Simulation summary

Fe11O16 (P1) was studied in r2SCAN+U, where its density ρ equals 4.77 g/cm³ and its E_hull (compound itself excluded from the hull) equals 90 meV/atom.
Sr2NiTaO6 (C2/c) was studied in r2SCAN+U, where its density ρ equals 7.02 g/cm³ and its E_hull (compound itself excluded from the hull) equals 28 meV/atom.
Within r2SCAN, KLaTiO₄ (No. 11) is found to have a density ρ of 3.35 g/cm³, an E_hull (compound itself excluded from the hull) of 132 meV/atom and an E_coh of 6.11 eV per atom.
KGaSiO4 (P63) was studied in PBE, where its density ρ equals 3.09 g/cm³, its E_hull (compound itself excluded from the hull) equals -61 meV/atom and its E_coh equals 5.26 eV per atom.
In the lab, MnFe2O4 (jacobsite, Fd-3m) shows a density of 4.95 g/cm³. manganous ferrite (MnFe₂O₄) (No. 10) was studied in r2SCAN+U, where its density ρ equals 4.93 g/cm³ and its E_hull (compound itself excluded from the hull) equals 155 meV/atom.
potassium hexafluoroniobate(V) (KNbF₆) (No. 148) was studied in PBE, where its density ρ equals 2.09 g/cm³, its E_hull (compound itself excluded from the hull) equals -64 meV/atom and its E_coh equals 5.04 eV per atom.
CrB₃O₆ (No. 176) was studied in r2SCAN+U, where its density ρ equals 2.73 g/cm³ and its E_hull (compound itself excluded from the hull) equals 51 meV/atom.
Rb3Pd2Sc3Se10 (Cm) (no spin) was studied in r2SCAN+rVV10, where its density ρ equals 4.55 g/cm³ and its E_coh equals 4.15 eV per atom.
Within r2SCAN+rVV10, KMg₂AlSe₄ (No. 121) is found to have a density ρ of 3.43 g/cm³, an E_hull (compound itself excluded from the hull) of 89 meV/atom and an E_coh of 3.71 eV per atom.
EuFeC₂ (No. 38) was studied in r2SCAN, where its density ρ equals 7.11 g/cm³, its E_coh equals 5.64 eV per atom and its density of states at the Fermi level equals 0.316 per eV per atom.
Within r2SCAN, LuScPt₂ (No. 225) is found to have a density ρ of 13.51 g/cm³, an E_hull (compound itself excluded from the hull) of 36 meV/atom, an E_coh of 6.24 eV per atom and a density of states at the Fermi level of 0.50 per eV per atom.
U4BeSi3 (Pmm2) was studied in r2SCAN, where its density ρ equals 12.08 g/cm³, its E_coh equals 5.25 eV per atom and its density of states at the Fermi level equals 0.75 per eV per atom.